Calculated properties

According to HSE06@PBE, W2MoS3Se3 (space group Cm) (+0.75% biaxial strain in the (001) plane) has a theoretical bandgap energy of 1.27 eV.

According to r2SCAN+rVV10, 1T-CrS$_2$ has a theoretical bandgap energy of 0.00 eV.

According to PBE, WMn3O8 (space group C2/m) has an E$_{form}$ of -1.83 eV atom⁻¹.

At the PBE level, ordered Sc$_{0.5}$Al$_{0.5}$N (space group No. 8) shows an average electron effective mass of 1.18 m_e.